Calculated properties

r2SCAN molecular dynamics gives the recoil ejection of SiO from the surface of initially bare β-Si3N4(10-10), then modified (2 N replaced by 3 O: 3.0 per nm²) (kick along the outward normal to the group SiO as a whole with ligands that it shared with its neighbours, which has 1 Si-N, 2 Si-O and 1 O-Si bonds to the surface and whose Si lies 1.04 Å below the highest atom, 1.32 nm² cell at 0 K) (remark: not checked against measurements; it probably has to squeeze past another atom; the threshold for a recoil of one of its atoms alone could be quite different) a recoil ejection threshold of 20.3 eV and a ratio of threshold recoil energy to frozen-atom removal energy of 1.32.

r2SCAN molecular dynamics predicts that the recoil ejection of GeCl from the surface of (100)-oriented Si0.5Ge0.5 (2×1 surface reconstruction, termination of 1 Cl/dimer atom) (center-of-mass impulse on GeCl along the outward normal, with its Ge atom 2.09 Å below the highest atom and 3 Ge-Si bonds to the substrate, cell area 1.22 nm², T = 0 K) (remark: not checked against measurements; the threshold for a recoil of one of its atoms alone could be quite different) has a recoil ejection threshold of 7.80 eV and a ratio of threshold recoil energy to frozen-atom removal energy of 1.44.

r2SCAN molecular dynamics gives the recoil ejection of H from the surface of clean Ge(100)-p(2×2) buckled-dimer surface after addition of 0.8 HCl per nm² (momentum imparted along the outward normal to H lying 0.52 Å below the uppermost atom and held to the surface by 1 H-Ge bond, 1.28 nm² surface cell at 0 K) (remark: this method missed its lab check on differences between elements' cohesive energies) a recoil ejection threshold of 3.19 eV and a ratio of threshold recoil energy to frozen-atom removal energy of 1.02.

r2SCAN molecular dynamics predicts that the recoil ejection of Al from the surface of F/Al(111) at a coverage of 29.0 atoms/nm² (kick along the outward normal to the Al atom, which has 6 Al-F and 3 Al-Al bonds to the surface and lies 0.98 Å below the highest atom, 0.83 nm² cell at 0 K) (remark: this method missed its lab check on differences between elements' cohesive energies; it probably has to squeeze past another atom) has a recoil ejection threshold of 22.1 eV and a ratio of threshold recoil energy to frozen-atom removal energy of 1.26.

r2SCAN molecular dynamics predicts that the recoil ejection of W from the surface of initially bare W(110), then modified (added Cl: 7.1 per nm²) (kick along the outward normal to the W atom, which has 10 W-W and 2 W-Cl bonds to the surface and lies 1.93 Å below the highest atom, 0.85 nm² cell at 0 K) (remark: this method missed its lab check on differences between elements' cohesive energies; the free atom's calculated spin isn't the real one's; it probably has to squeeze past another atom) has a threshold recoil energy for ejection of W as WCl of 12.8 eV.